Calculated properties

Within r²SCAN, CsCuHg2S3 [P4_2/mmc] is found to have a net spin moment of 0.00 Bohr magnetons per atom.

trimagnesium diborate [Pnnm] was studied in PBE0, where its net spin moment equals 0.00 Bohr magnetons per atom.

RbPtIn3Pb [Pmm2] was studied in HSE, where its net spin moment equals 0.00 Bohr magnetons per atom.

Within r2SCAN+rVV10, LiSrP [P-6m2] is found to have a net spin moment of 0.00 Bohr magnetons per atom.

SrCuN [I4/mmm] was studied in r²SCAN, where its net spin moment equals 0.00 Bohr magnetons per atom.

TiAuIn [F-43m] was studied in r²SCAN, where its net spin moment equals 0.00 Bohr magnetons per atom.

K2BaSrAs2 [Pmn2_1] was studied in r2SCAN+rVV10, where its net spin moment equals 0.00 Bohr magnetons per atom.

Within r²SCAN, Ga3PSe3 [Pc] is found to have a net spin moment of 0.00 Bohr magnetons per atom.

Within r²SCAN, Ca4Ag3Ge [Pmn2_1] is found to have a net spin moment of 0.00 Bohr magnetons per atom.

Li2CaThSe4 [Pm] was studied in r²SCAN, where its net spin moment equals 0.00 Bohr magnetons per atom.

Within HSE, CaCdO2 [Pmmm] is found to have a net spin moment of 0.00 Bohr magnetons per atom.

Cu3BS3 [R-3] was studied in HSE, where its net spin moment equals 0.00 Bohr magnetons per atom.

Th2CTe2 [R-3m] was studied in r2SCAN+rVV10, where its net spin moment equals 0.00 Bohr magnetons per atom.

Within r2SCAN+rVV10, K2LiRhBr6 [P-3m1] is found to have a net spin moment of 0.00 Bohr magnetons per atom.

NaAuBr2 [R-3m] was studied in GGA-PBE, where its net spin moment equals 0.00 Bohr magnetons per atom.

Within r2SCAN+rVV10, delafossite silver aluminium oxide [R-3m] is found to have a net spin moment of 0.00 Bohr magnetons per atom.

Nb2CBi2 [R-3m] was studied in r2SCAN+rVV10, where its net spin moment equals 0.00 Bohr magnetons per atom.

Within r²SCAN, K2Lu2Bi2F [I4/mmm] is found to have a net spin moment of 0.00 Bohr magnetons per atom.

Cs3MgBr4Cl [I4/mcm] was studied in r2SCAN+rVV10, where its net spin moment equals 0.00 Bohr magnetons per atom.

RbMnFeCl6 [Pmmm] was studied in r2SCAN+U+rVV10, where its net spin moment equals 0.00 Bohr magnetons per atom.

Within r²SCAN, V3Rh5 [Amm2] is found to have a net spin moment of 0.00 Bohr magnetons per atom.

Within r²SCAN, VRhPt [Cmmm] is found to have a net spin moment of 0.00 Bohr magnetons per atom.

gadolinium scandium oxide [Pnma] was studied in r²SCAN, where its net spin moment equals 0.00 Bohr magnetons per atom.

LaGaO3 [Pm-3m] was studied in r²SCAN, where its net spin moment equals 0.00 Bohr magnetons per atom.

LiCd2InTe4 [I-42m] was studied in r2SCAN+rVV10, where its net spin moment equals 0.00 Bohr magnetons per atom.

seleninyl difluoride [Ama2] was studied in r²SCAN, where its net spin moment equals 0.00 Bohr magnetons per atom.

Within r²SCAN, Cs2PbO3 [Cmcm] is found to have a net spin moment of 0.00 Bohr magnetons per atom.

Within r2SCAN+rVV10, CsLiZnS2 [P4_222] is found to have a net spin moment of 0.00 Bohr magnetons per atom.

MoBe2C2 [P6_3/mmc] was studied in GGA-PBE, where its net spin moment equals 0.00 Bohr magnetons per atom.

HfZr4Sb4 [P-31m] was studied in r²SCAN, where its net spin moment equals 0.00 Bohr magnetons per atom.

K2NbO3F [I4mm] was studied in r²SCAN, where its net spin moment equals 0.00 Bohr magnetons per atom.

Within r2SCAN+U, NaLiUF8 [I-4] is found to have a net spin moment of 0.00 Bohr magnetons per atom.